{"compound": "Ge(110) with a monolayer of H (one on each outermost Ge atom)", "system": "etch step (*Ge)(*GeH)2Ge(OH) + H2O(g) → (*Ge)(*GeH)Ge(OH)2 + *GeH2 (H2O breaking the Ge-Ge chain bond), 1.36 nm² cell", "method": "r2SCAN+rVV10", "remark": "not checked against measurements", "adsorption energy ΔE_ads of the unreacted species (more negative = more strongly bound) [eV]": -0.37, "ΔE (separated reactants → product) [eV]": 0.84}
{"compound": "H_i near the a-HfO2/a-Al2O3 interface", "system": "5.8 Å into the amorphous HfO2 from interface 1, bonded to 1 O at charge +1, bonded to 3 Hf at charge -1, Fermi level at the VBM of amorphous HfO2, against H2 molecules", "method": "HISS", "remark": "one site in one model; the H stays a proton, with its electrons on the stack's own atoms; not checked against measurements", "E^f (q = 0) [eV]": 1.42}
{"compound": "amorphous In-Ga-Zn-O (In:Ga:Zn = 1:1:2)", "system": "In atom (neighbours O at 2.15, 2.16, 2.19, 2.20, 2.33 and 2.60 Å; nearest metal Zn at 3.16 Å; 3.96 Å from the defect) at an O vacancy holding one H (charge 0; as H on metal; the missing O was bonded to 1 In, 1 Ga and 1 Zn; nearest metals In at 2.0 Å, Zn at 2.2 Å, Ga at 2.4 Å, Zn at 3.1 Å and Zn at 3.2 Å)", "method": "DFT-r2SCAN", "remark": "not checked against measurements; a learned potential made the glass; it may ionize in a larger cell; this method's Ga and In couplings were 30 to 70% too small in two measured radicals; the isotropic part lacks core polarization; this form is never the stable one in HSE06", "¹¹⁵In isotropic hyperfine coupling constant [MHz]": 164, "¹¹⁵In hyperfine interaction along the principal axis of weakest coupling [MHz]": 162, "A_mid(¹¹⁵In) (hyperfine principal value of intermediate magnitude) [MHz]": 162, "¹¹⁵In hyperfine coupling tensor principal component (largest in magnitude) [MHz]": 168}
{"compound": "(2×1)-reconstructed Si0.5Ge0.5(100) surface with each dimer atom terminated by one hydrogen atom", "system": "etch step (*Ge)2(*GeH)SiF + HF(g) + H2O(g) → (*Ge)(*GeH)SiF2 + *GeH + H2O(g) (HF breaking the Si-Ge back bond, with H2O as the proton's relay), at the Si that starts bonded to F at 1.61, Ge at 2.38, Ge at 2.39 and Ge at 2.45 Å, whose 2.39 Å bond breaks, 1.22 nm² cell", "method": "r2SCAN+rVV10", "remark": "one random arrangement of the alloy; the saddle covers only a later part of the step; so low a frequency is only rough", "lower bound on the wavenumber of the unstable (imaginary) mode at the TS [cm-1]": 82}
{"compound": "adsorbed SiHOC(CH3)(CHC(CH3)(O)) on Rh(100)", "method": "RPBE//rev-vdW-DF2", "remark": "the same calculation in rev-vdW-DF2 missed its lab check; some starts fell apart, so it may be short-lived", "formation energy (gas-phase reference states: CH4, H2O, SiH4, H2) [eV]": 4.62}
{"compound": "bare GaN(10-10) surface", "system": "ordered monolayer of the carboxylic acid C13H10O2 (R-COOH → RCOO* + H*, R = biphenyl-4-yl, H* on a surface anion), 2.43 molecules per nm², 2 per cell", "method": "rev-vdW-DF2", "remark": "this kind of calculation missed its lab check; such tilts were far too large", "mean polar angle of the tail axes w.r.t. the surface normal [deg]": 61}
{"compound": "amorphous In-Ga-Zn-O (In:Ga:Zn = 4:1:1)", "system": "Ga atom (neighbours O at 1.89, 1.91, 1.93 and 2.05 Å; nearest metal Ga at 2.86 Å; 1.9 Å from the defect) with the most spin in its sphere at an O vacancy with one H 2.0 Å away (charge 0; as H on metal; the missing O was bonded to 3 In and 1 Zn; the metals nearest to the vacant site are In at 1.9 Å, Ga at 1.9 Å, In at 2.5 Å, In at 3.0 Å and Zn at 3.0 Å)", "method": "LAK on r2SCAN geometries", "remark": "not checked against measurements; a learned potential made the glass; the structure isn't a minimum in HSE06; it may ionize in a larger cell; the isotropic part lacks core polarization; this form is never the stable one in HSE06", "Fermi contact term of the ⁶⁹Ga nucleus [MHz]": 1178, "⁶⁹Ga hyperfine tensor eigenvalue closest to zero [MHz]": 1120, "intermediate-magnitude principal value of the ⁶⁹Ga hyperfine tensor [MHz]": 1120, "⁶⁹Ga hyperfine tensor eigenvalue of greatest magnitude [MHz]": 1292}
{"compound": "clean Ir(111) single-crystal surface", "system": "ordered monolayer of the phosphonic acid C6H2F5O3P (R-PO(OH)2 → RPO3H* + ½ H2, R = pentafluorophenyl), 3.93 molecules per nm², 2 per cell", "method": "BEEF-vdW on rev-vdW-DF2 geometries", "remark": "not checked against measurements; a thicker slab probably binds a little more strongly", "reaction energy per molecule relative to the uncoated surface and gas-phase molecules (negative = favorable) [eV]": -1.18}